DFT results

- W5MnC6 (#189): r2SCAN energy of formation -0.04 eV per atom
- NaSr2Nb4Zn12 (#160): r2SCAN+rVV10 energy of formation -0.12 eV per atom
- Ca6CoFe(SeO3)8 (#82): r2SCAN+U energy of formation -1.89 eV per atom
- K8Ba7SnNb8S32 (#6): HSEsol energy of formation -1.50 eV per atom
- LuPSe (#62): r2SCAN energy of formation -1.52 eV per atom
- ZrAuIn (#216): r2SCAN energy of formation -0.62 eV per atom
- Cs2Yb6Au2SnSb3 (#99): r2SCAN+rVV10 energy of formation -0.95 eV per atom
- KAu4In6 (P-6m2): r2SCAN energy of formation -0.34 eV per atom
- TlBiS2 (R-3m): r2SCAN+rVV10 energy of formation -0.50 eV per atom
- Na4CaMgPd4 (#65): r2SCAN energy of formation -0.28 eV per atom
- Ta4Nb4NiBeSi2 (#125): r2SCAN energy of formation -0.47 eV per atom
- RbPb2BiSe4 (#166): r2SCAN energy of formation -0.79 eV per atom
- NaHfTi2Ta4Bi2 (P4/mmm): r2SCAN energy of formation -0.12 eV per atom
- Ba3Ir4Zn4 (I-43m): r2SCAN energy of formation -0.34 eV per atom
- pyrite-type OsTe2: r2SCAN+rVV10 energy of formation -0.15 eV per atom
- TlTaO4 (P2/c): HSE06 energy of formation -1.99 eV per atom